Computed values

Task: estimate the DFT (PBE) result for a 2D sheet of indium selenide InSe (isotropic in-plane strain of +3%) (remark: without LO-TO splitting).
Answer: highest-frequency Γ mode without LO–TO splitting 204 1/cm

Task: estimate the DFT (PBE) result for a sheet of TiSe2 (-2% biaxial strain in its plane).
Answer: minimum optical phonon frequency ω_min at the Γ point (imaginary modes negative) 131.8 1/cm

Q: What does SevenNet-l3i5 (machine-learned potential) give for MoTaCSi (R3m)?
A: The volume is 13.5 Å^3/atom.

Task: estimate the DFT (r2SCAN) result for Si2GeO6 (C222) ((001) in-plane biaxial strain of +2%).
Answer: conduction-band effective mass 0.53 m₀